First-principles data

rhombohedral ordered Sn₀.₁₂₅Si₀.₈₇₅ (R3, rhombohedral) by DFT (PBEsol) (remark: without LO-TO splitting) → top optical phonon 476 cm-1
monoclinic CHfN₂Zr₂ (C2/m, monoclinic), biaxially strained by +1% in the (001) plane by PET-OMat-S (machine-learned potential) → energy relative to the unstrained cell 3.386 meV/atom, mean in-plane stress, positive in tension 4.393 GPa
trigonal AlIn₂N₆Sc₃ (P31m, trigonal) by r2SCAN meta-GGA → static permittivity 12.4
tetragonal Ba₂O₆RuTi (P4/mmm, tetragonal) by DFT (PBEsol) (remark: doubtful) → net moment 0.03 μB/atom
rhombohedral ordered Ta₀.₄Nb₀.₆C (R3̄m, rhombohedral) by PET-OMAD-S (machine-learned potential) → bulk modulus 285 GPa
cubic AlMo₆Pt (Pm3̄, cubic) by DFT (PBEsol) → lattice constant a 4.943 Å, density 10.97 g/cm³, mean distance to the nearest neighbour 2.514 Å, shortest distance from Mo to its first shell of neighbours 2.431 Å, longest distance from Mo to its first shell of neighbours 3.027 Å
rhombohedral AlFe₂LaO₆ (R3, rhombohedral) by DFT (PBEsol) → mean electron mass 2.02 m_e
trigonal As₃GaIn₂ (P3m1, trigonal) by DFT (PBE) → energy of formation -0.25 eV/atom
orthorhombic C₂GePb₃ (Cmc2₁, orthorhombic), at p = 4 GPa by DFT (PBEsol) → longest distance from C to its first shell of neighbours 2.323 Å, change in volume -5.347 %
monoclinic O₃S₃Sc₄ (P2/m, monoclinic) by r²SCAN+D3(BJ) → energy of formation -2.75 eV/atom
Hg2SeTe (R3m) by MACE-MPA-0+D3(BJ) (machine-learned potential) → volume 32.6 Å³/atom
tetragonal AgLaO₇Ta₂ (I4̄m2, tetragonal) by DFT (PBE) → volume 15.2 Å³/atom
monoclinic Al₄AsGa₄N₇ (Pm, monoclinic), +0.8% [100] uniaxial strain by DFT (PBE) → density of states within about 0.4 eV of the Fermi level 0.054 states/eV per atom, energy relative to the unstrained cell 0.532 meV/atom, uniaxial stress, positive in tension 1.841 GPa
orthorhombic Al₂AuInP₄ (Pmm2, orthorhombic), -1.6% [010] uniaxial strain by DFT (PBEsol) → density of states within about 0.2 eV of the Fermi level 0.316 states/eV per atom, energy relative to the unstrained cell 0.778 meV/atom, uniaxial stress, positive in tension -0.976 GPa
NbW2Mo (Pmmm) by DFT (PBEsol) → volume 16.0 Å³/atom
alpha-AlLiO₂ (R3̄m, rhombohedral), biaxially strained by +1.2% in the (0001) plane by HSE06 hybrid DFT → calculated band gap 7.97 eV